Calculated properties

We ran r2SCAN-D4/SMD//B3LYP-D4 on the Si–Si bond-breaking reaction between water and SiF₃-Si(GeH₃)₃ (a cluster representing SiGe) under aqueous conditions (associative route in pure H₂O, 3 explicit waters in addition to the reactants) (remark: this method missed its lab check) and found that its Gibbs energy of the reactant complex relative to the separated reactants (25 °C) is 25.0 kJ/mol, its Gibbs energy of the first transition state relative to the separated reactants (Si-O forms and H transfer, 25 °C) is 52.4 kJ/mol, its Gibbs energy of the first intermediate relative to the separated reactants (adduct, 25 °C) is 11.5 kJ/mol, its Gibbs energy of the second transition state relative to the separated reactants (Si-Si breaks, 25 °C) is 69.7 kJ/mol, its Gibbs energy of the second intermediate relative to the separated reactants (with the bond broken and a new group on the center, 25 °C) is 60.2 kJ/mol and its Gibbs energy of the product complex relative to the separated reactants (25 °C) is -77.8 kJ/mol.